According to r²SCAN+D3(BJ), TiReSSe<sub>3</sub> [P3m1] has a lowest optical-branch frequency at the BZ center (negative for an imaginary mode) of 27.83 1/cm. According to RPA@PBEsol, CdRh<sub>2</sub>In [Fm-3m] (remark: doubtful: it includes the strain energy of another functional's geometry) has an E<sub>f</sub> of -0.4 eV atom⁻¹. According to DFT-PBEsol, MgHfIrAl [F-43m] (on the lattice of MgHfIrGa) has a lowest optical-branch frequency at the BZ center (negative for an imaginary mode) of 114.1 1/cm. At the TPSS level, D019 MoIr<sub>3</sub> shows a mean density of states in a window of roughly ±0.2 eV centred on E<sub>F</sub> of 0.592 states/eV per atom. According to DFT (r2SCAN), Mg<sub>4</sub>GaSn [P4/mmm] has a lattice constant a of 4.653 angstrom, a c of 6.675 angstrom, a density ρ of 3.282 g/cc and an average nearest-neighbour interatomic distance of 2.830 angstrom. At the r²SCAN+D3(BJ) level, HfTiS<sub>3</sub>Se [Cm] shows a density ρ of 5.167 g/cc, an average nearest-neighbour interatomic distance of 2.500 angstrom, a lattice constant a of 6.162 angstrom, a lattice parameter b of 3.558 angstrom, a c of 11.77 angstrom and a conventional unit-cell parameter β of 90.00 °. At the BEEF-vdW level, Ni<sub>2</sub>In<sub>3</sub> [P-3m1] shows a mean density of states in a window of roughly ±0.2 eV centred on E<sub>F</sub> of 0.352 states/eV per atom. According to PBEsol+SOC, MnAu<sub>2</sub> [I4/mmm] has a mean density of states in a window of roughly ±0.2 eV centred on E<sub>F</sub> of 0.329 states/eV per atom, a largest single-site spin moment (m<sub>max</sub>) of 3.830 μB and a maximum absolute local orbital moment of 0.015 μB. Measurements on it find an ordered moment of 3 μB (CaC2 type, for Mn). At the PET-MAD-S 1.6 (machine-learned potential) level, YScAuAg [P4mm] shows a bulk modulus of 80 GPa. At the hybrid DFT (HSE06) level, Ag<sub>5</sub>Au [Pmmm] shows a mean density of states in a window of roughly ±0.2 eV centred on E<sub>F</sub> of 0.211 states/eV per atom. At the DFT (r2SCAN) level, In<sub>3</sub>GaSbAs<sub>3</sub> [Amm2] shows an E<sub>f</sub> of -0.3 eV atom⁻¹. At the DFT (r2SCAN) level, MoTa<sub>2</sub>VC<sub>2</sub> [Pm] shows a density ρ of 11.57 g/cc, an average nearest-neighbour interatomic distance of 2.090 angstrom, a lattice constant a of 4.769 angstrom, a lattice parameter b of 3.053 angstrom, a c of 5.253 angstrom and a conventional unit-cell parameter β of 91.40 °. At the MACE-MPA-0 (machine-learned potential) level, Sc<sub>2</sub>HfAg [P4/mmm] shows a lowest optical-branch frequency at the BZ center (negative for an imaginary mode) of 83.33 1/cm. According to DFT-PBEsol, W<sub>2</sub>VC<sub>2</sub>Si [Cm] has an aggregate compressional wave velocity V<sub>P</sub> of 5.769 km s⁻¹, a v<sub>t</sub> (polycrystal) of 3.118 km s⁻¹ and an elastic-constant Debye temperature T<sub>D</sub> of 461.3 K. According to hybrid DFT (HSE06), Cr2MoRu [R-3m] has an atomic volume of 13 A^3/atom. At the PET-OMat-S (machine-learned potential) level, CsBC [P-6m2] shows an E<sub>f</sub> of 0.8 eV atom⁻¹. At the DFT-PBEsol level, PdRuF<sub>6</sub> [R-3] (remark: doubtful: two programs disagree under PBEsol) shows a net magnetization of 0.0 μB per atom. At the r²SCAN0 level, CaMnSe2O8 [C2/m] shows a largest single-site spin moment (m<sub>max</sub>) of 4.445 μB. According to DFT (r2SCAN), ZrPtPb [F-43m] has an effective mass of electrons of 0.80 mₑ. According to DFT (r2SCAN), Sc<sub>3</sub>Y<sub>2</sub>N<sub>5</sub> [Immm] (remark: without LO-TO splitting) has a highest optical phonon frequency at Γ of 628 1/cm. According to DFT-PBEsol, WMoIrCo [Pmmm] (biaxially strained by +1.2% in the (001) plane) has a calculated bandgap energy of 0.0 eV. At the DFT-PBEsol level, HfPdNiAl [P63mc] shows a mean density of states in a window of roughly ±0.2 eV centred on E<sub>F</sub> of 0.595 states/eV per atom, a Voigt–Reuss–Hill shear modulus of 62.68 GPa, a VRH Young's modulus of 167.2 GPa, a stiffness matrix element C11 of 257.4 GPa, a stiffness matrix element C12 of 130.8 GPa and a stiffness matrix element C13 of 116.9 GPa. At the HSE06+BSE level, AgPbBr<sub>3</sub> [Pm] (biaxially strained by +2.4% in the (001) plane) shows a BSE refractive index at 589 nm of 2.349. At the MACE-MPA-0 (machine-learned potential) level, SiCO<sub>4</sub> [P1] shows a v<sub>t</sub> (polycrystal) of 3.965 km s⁻¹ and an elastic-constant Debye temperature T<sub>D</sub> of 565.0 K.